First-principles data

PBEsol predicts that Eu2HfZrP4 (P2/m) (remark: not the ground state) has a mean distance from the Eu site to its 6 nearest neighbours of 2.828 Å.